DFT results

| crystal | case | method | remark | result |
|---|---|---|---|---|
| dissociation of adsorbed Ir(CH2CHCH2)3 into adsorbed Ir(CH2CHCH2)2(CH2CCH2) and H on Ir(211) | - | rev-vdW-DF2 | this method missed its lab check | transition-state energy relative to the adsorbed reactant 1.22 eV; ETS − E(gas-phase reactant) -4.30 eV |
| dissociation of adsorbed CH2NH2 into adsorbed CH2NH and H on Mo(110) | - | rev-vdW-DF2 | this method missed its lab check | transition-state energy relative to the adsorbed reactant 0.88 eV |
| the reaction Ru(dmpd)2* → Ru(CH3C(CH)CHC(CH2)CH3)(dmpd)* + H* on Ru(0001) precovered with 3.8 NH per nm² | 1.59 nm² cell, dmpd: 2,4-dimethylpentadienyl | r2SCAN+rVV10//rev-vdW-DF2 | the same calculation in rev-vdW-DF2 missed its lab check on clean surfaces' barriers; the barrier may be too low, as DFT didn't follow the whole path | transition-state energy relative to the adsorbed reactant 0.18 eV |
| Mo(NH3)F3* → Mo(NH2)(HF)F2* on the Mo/N-terminated β-Mo2N(001) surface | - | rev-vdW-DF2 | this method missed its lab check | transition-state energy relative to the adsorbed reactant 1.08 eV |
| the reaction AlH(CH3)2I* → Al(CH3)2I* + H* on Al-terminated Al3Ta(110) | - | RPBE//rev-vdW-DF2 | the saddle is mainly another motion than the bond's breaking | transition-state energy relative to the adsorbed reactant 0.87 eV |
| the reaction Al(N(CH3)2)Cl* → AlCl* + N(CH3)2* on Al/Rh-terminated RhAl(110) | - | optB88-vdW//rev-vdW-DF2 | the same calculation in rev-vdW-DF2 missed its lab check | transition-state energy relative to the adsorbed reactant 0.76 eV |
| reaction Al(Me-amd)Cl* → Al(Me-amd)* + Cl* on Al-terminated RuAl(100) | Me-amd: N,N'-dimethylacetamidinate | r2SCAN+rVV10//rev-vdW-DF2 | the same calculation in rev-vdW-DF2 missed its lab check; the top lies below the separated reactants or products | transition-state energy relative to the adsorbed reactant 0.39 eV |
| decomposition of CH3NH2* to CH3* + NH2* on the Si-terminated (10-11) facet of hexagonal-phase MoSi2 | - | rev-vdW-DF2 | this method missed its lab check | transition-state energy relative to the adsorbed reactant 2.11 eV; ETS − E(gas-phase reactant) 0.82 eV |
| dissociation of adsorbed CH3NHC into adsorbed CH2NHC and an adsorbed H atom on Ni-terminated δ-Ni2Si(100) (axes b < a < c) | - | r2SCAN+rVV10//rev-vdW-DF2 | the same calculation in rev-vdW-DF2 missed its lab check | transition-state energy relative to the adsorbed reactant 1.16 eV |
| reaction Ru(acac)3* → Ru(acac)2* + acac* on Ru/Si-terminated CsCl-type RuSi(110) | acac: acetylacetonate | RPBE//rev-vdW-DF2 | DFT didn't follow the whole path; the reactant is unbound in this method, so this means little | transition-state energy relative to the adsorbed reactant 0.47 eV |
| the reaction Rh(CH2CHCH2)3* → Rh(CH2CHCH2)2(CH2CHCH)* + H* on Rh(111) precovered with 5.1 O per nm² | 1.57 nm² cell | optB88-vdW//rev-vdW-DF2 | the same calculation in rev-vdW-DF2 missed its lab check on clean surfaces' barriers | transition-state energy relative to the adsorbed reactant 0.88 eV; transition-state destabilisation relative to the clean surface, both energies referenced to the gas (positive = less stable) 0.08 eV |
| the reaction Cu(acac)2* → Cu(acac)* + acac* on Cu(111) | acac: acetylacetonate | rev-vdW-DF2 | this method missed its lab check | transition-state energy relative to the adsorbed reactant 0.10 eV; ETS − E(gas-phase reactant) -1.44 eV |
| CH3CH* dissociation into CH3C* and H* on the Si-terminated C49-TiSi2(021) surface (a < c < b) | - | r2SCAN+rVV10//rev-vdW-DF2 | the same calculation in rev-vdW-DF2 missed its lab check | transition-state energy relative to the adsorbed reactant 0.74 eV |
| surface reaction SiCl3N(C(CH3)(NCH3))(CH3)(ads) → SiCl2N(C(CH3)(NCH3))(CH3)(ads) + Cl(ads) on IrSi(011) with Si termination (lattice parameters b < a < c) | - | r2SCAN+rVV10//rev-vdW-DF2 | the same calculation in rev-vdW-DF2 missed its lab check; a lower, chelated state may have been missed; DFT didn't follow the whole path | transition-state energy relative to the adsorbed reactant 0.54 eV |